{"formula": "Co2NiIrAl4", "sg": "#25", "xc": "DFT (r2SCAN)", "remark": "doubtful", "G_VRH [GPa]": 116.2, "Hill Young's modulus E_H [GPa]": 289.7, "ν_VRH": 0.247, "longitudinal wave velocity of the polycrystalline aggregate [km s⁻¹]": 6.513, "polycrystalline transverse sound velocity [km s⁻¹]": 3.775, "Θ_D (elastic) [K]": 542.7}
{"formula": "Rh2Pt3Cu2", "sg": "#160", "case": "at 8 GPa", "xc": "rMS-RPBEl", "DOS within ~0.2 eV of E_F [states/eV per atom]": 1.176}
{"formula": "α-bismuth ferrite", "case": "-1% biaxial strain in the (11-20) plane", "xc": "DFT (r2SCAN)", "magnetic moment [μB per atom]": 0.0, "observed": "BiFeO3 (perovskite): saturation moment per atom 0.01 μB (in a saturating field, 5 K, weak ferromagnetism of canted antiferromagnet, epitaxial film, SQUID magnetometry)"}
{"formula": "CaTiCl6", "sg": "#148", "xc": "DFT-PBEsol", "harmonic mean of the directional hole effective masses [m₀]": 1.108, "G_VRH [GPa]": 12.40, "Hill Young's modulus E_H [GPa]": 30.70, "elastic modulus C11 [GPa]": 34.07, "elastic modulus C12 [GPa]": 6.00}